Calculated properties

LuNbS4 (space group I41/a) | r2SCAN (remark: doubtful: two programs disagree under PBEsol) | direction-averaged hole mass m$_{h}$ (harmonic mean): 0.968 mₑ
rubidium lithium cadmium oxide (RbLiCdO$_{2}$) (space group C2/m, monoclinic) | PBEsol (remark: doubtful) | direction-averaged hole mass m$_{h}$ (harmonic mean): 2.119 mₑ
Ca$_{4}$P$_{2}$HI (space group R$\bar{3}$m, rhombohedral) | LDA | direction-averaged hole mass m$_{h}$ (harmonic mean): 0.839 mₑ
ordered Cs$_{0.2}$K$_{0.2}$Na$_{0.6}$H (space group Cm, monoclinic) | LDA | direction-averaged hole mass m$_{h}$ (harmonic mean): 0.836 mₑ
La4Pt4I3Br (space group Cm) | rVV10 | direction-averaged hole mass m$_{h}$ (harmonic mean): 0.622 mₑ | shear modulus (VRH average): 11.23 GPa | VRH-averaged elastic modulus E: 30.09 GPa | Γ-point frequency of the computational cell's topmost phonon branch: 163.2 cm⁻¹ | formation energy referenced to the P$\bar{3}$m1 phases of LaPtI and LaPtBr: 2.118 meV per atom | isotropic Poisson ratio (VRH): 0.340
lutetium scandium aluminum nitride (LuSc$_{2}$AlN$_{4}$) (space group R3m, rhombohedral) | EV93 | direction-averaged hole mass m$_{h}$ (harmonic mean): 0.408 mₑ
ordered CuIn$_{0.5}$Ga$_{0.5}$O$_{2}$ (space group Pnnm, orthorhombic) | PBEsol (remark: doubtful) | direction-averaged hole mass m$_{h}$ (harmonic mean): 2.901 mₑ
beryllium zinc sulfide (BeZn$_{3}$S$_{4}$) (space group P$\bar{4}$3m, cubic) | mTASK | direction-averaged hole mass m$_{h}$ (harmonic mean): 0.507 mₑ
CdPbSSe (space group R3m, rhombohedral) | LDA | direction-averaged hole mass m$_{h}$ (harmonic mean): 0.585 mₑ
lanthanum bismuth aluminum oxide (LaBiAl$_{2}$O$_{6}$) (space group Imm2, orthorhombic) | r2SCAN | direction-averaged hole mass m$_{h}$ (harmonic mean): 1.427 mₑ
Ba3MgO4 (space group Pmmm) | mBEEF | direction-averaged hole mass m$_{h}$ (harmonic mean): 0.896 mₑ
strontium lead sulfide (SrPb$_{5}$S$_{6}$) (space group C2/m, monoclinic) | r2SCAN+SOC | direction-averaged hole mass m$_{h}$ (harmonic mean): 0.279 mₑ